DFT results

With r²SCAN, we obtain for the recoil ejection of SiI from the surface of H-terminated Si(111) (initially one H per surface Si) with 5.2 H atoms per nm² replaced by I (center-of-mass impulse on SiI along the outward normal, with its Si atom 2.45 Å below the highest atom and 3 Si-Si bonds to the substrate, cell area 1.15 nm², T = 0 K) a mean length of its Si-Si bonds to the surface before the kick of 2.35 angstrom, a d_Si–I (intragroup, before kick) of 2.46 angstrom and a net charge of the group from Bader analysis before the impulse of -0.18 e.